First-principles data

Q: What does DFT (r2SCAN) give for Cu2S3 (space group P3m1, No. 156)?
A: The ΔH_f is -0.19 eV per atom.

Task: estimate the DFT (r2SCAN) result for a neutral O vacancy in K3Sr5Ge4Ta4O24 (space group P-43m, No. 215).
Answer: change in total cell magnetization due to one vacancy 0.69 μB

Task: estimate the DFT (r2SCAN) result for CsLa4Ni9ZnGe10 (space group I-4m2, No. 119).
Answer: ΔH_f -0.57 eV per atom

Task: estimate the r2SCAN+U result for AgVO4 (space group C2/c).
Answer: crystallographic density D_x 3.79 g cm⁻³ and decomposition energy (negative if stable) 127 meV per atom

Q: What does r2SCAN+U give for Rb5CuPu6Cl36 (space group R3, No. 146) (remark: the magnetic order is undecided)?
A: The largest atom-resolved magnetic moment is 3.41 μB, the spontaneous magnetization is 0.04 T and the energy by which FM order is favored over the best competing order is -1 meV per magnetic atom.

Task: estimate the hybrid DFT (HSE06) result for HfZr2N4 (space group Cmcm).
Answer: calculated energy gap 0.72 eV

Q: What does DFT (r2SCAN) give for the beta-Ta2N (21-31) surface?
A: The surface energy per unit area is 2.82 J m⁻².

Q: What does hybrid DFT (HSE06) give for AgTaO3 (space group R-3, No. 148)?
A: The calculated min. direct gap is 4.01 eV and the calculated band gap with SOC is 3.91 eV.

Task: estimate the hybrid DFT (HSE06) result for Ca3Cd2As2Se2 (space group R-3m, No. 166).
Answer: calculated min. direct gap 1.53 eV

Q: What does DFT (r2SCAN) give for the Zr5Pd5Cu2Au8 (10-1) surface (space group P2/c, No. 13)?
A: The workfunction is 4.13 eV.

Q: What does DFT (r2SCAN) give for TiV2Tc2 (space group R-3m, No. 166)?
A: The average energy of a set of vacancies is 3.46 eV.

Q: What does DFT (r2SCAN) give for Ca3Au4Ga7 (space group Immm)?
A: The shear modulus μ is 27 GPa and the Young's modulus (Y) is 71 GPa.

Q: What does hybrid DFT (HSE06) give for Sn4B2O11 (space group P2/c, No. 13)?
A: The calculated energy gap is 3.29 eV.

Q: What does hybrid DFT (HSE06) give for Cs5RbPtTe2 (space group Pm, No. 6)?
A: The calculated energy gap is 2.77 eV.

Q: What does DFT (r2SCAN) give for LiCuAl (space group Imma, No. 74)?
A: The crystallographic density D_x is 3.64 g cm⁻³, the decomposition energy (negative if stable) is 61 meV per atom, the atomisation energy per atom is 3.20 eV per atom and the total density of states (TDOS) at E_F is 0.29 per eV per atom.

Q: What does DFT (r2SCAN) give for the PdAs2 (100) surface (space group Pa-3, No. 205) (remark: on (100), S next to Pd, H to As)?
A: The energy barrier for H2S dissociation from the molecularly adsorbed state (r²SCAN) is 0.32 eV, the r2SCAN saddle-point energy for H2S dissociation is -0.08 eV and the H2S dissociated-state energy with the fragments next to each other (r2SCAN meta-GGA) is -0.22 eV.

Task: estimate the DFT (r2SCAN) result for TaAu2 (space group P4/nmm, No. 129).
Answer: ΔH_f -0.10 eV per atom

Task: estimate the DFT (r2SCAN) result for Zr30In5Bi18O (space group P-31m).
Answer: atomic volume 22.9 A^3/atom

Q: What does DFT (r2SCAN) give for Ca6Au5Sb (space group Immm)?
A: The ΔH_f is -0.87 eV per atom.

Task: estimate the hybrid DFT (HSE06) result for CuGa2O2(PO4) (space group C2/c).
Answer: magnetic moment per atom 0.00 μB/atom

Task: estimate the DFT (r2SCAN) result for Ba4TiTe2O12 (space group R-3m, No. 166).
Answer: atomic volume 15.9 A^3/atom

Q: What does hybrid DFT (HSE06) give for Sr10PbBi4HfO24 (space group P-1, No. 2)?
A: The calculated band gap with SOC is 2.50 eV.

Task: estimate the DFT (r2SCAN) result for the GdBe2Ge2 (103) surface (space group I4/mmm, No. 139).
Answer: workfunction 4.02 eV

Task: estimate the DFT (r2SCAN) result for Na3CdSbO5 (space group P-1, No. 2).
Answer: bulk modulus 88 GPa

Task: estimate the r2SCAN+rVV10 result for (N2O)(CF4)2(PF5)5 (space group Cm, No. 8).
Answer: crystallographic density D_x 2.44 g cm⁻³, decomposition energy (negative if stable) 29 meV per atom and atomisation energy per atom 4.17 eV per atom

Q: What does DFT (r2SCAN) give for Cr2Zr2TiO12 (space group Pbcn, No. 60)?
A: The ΔH_f is -2.67 eV per atom.

Q: What does DFT (r2SCAN) give for Co3Ga4 (space group Amm2)?
A: The ΔH_f is -0.15 eV per atom.

Q: What does DFT (r2SCAN) give for CsPd4Ge2Si (space group P4/mmm, No. 123)?
A: The ΔH_f is -0.42 eV per atom.

Q: What does DFT (r2SCAN) give for KGaAs2O7 (space group P-1, No. 2)?
A: The calculated energy gap is 3.83 eV.

Task: estimate the vdW-DF-cx result for 3R-GaSe.
Answer: crystallographic density D_x 5.05 g cm⁻³ and decomposition energy (negative if stable) -67 meV per atom
In the lab, GaSe (hexagonal (lamellar)) shows a density of 5.01 g/cm³.

Task: estimate the DFT (r2SCAN) result for the (110) surface of AlN (space group F-43m).
Answer: ionization potential (IP) 5.82 eV
In experiments on AlN (P63mc), the ionisation energy is 9.5 eV (air-exposed epitaxial film, unchanged after sputter and anneal, synchrotron ARUPS).

Q: What does DFT (r2SCAN) give for a neutral Ag vacancy in Rb5AgP2 (space group R-3m, No. 166)?
A: The change in total cell magnetization due to one vacancy is 1 μB.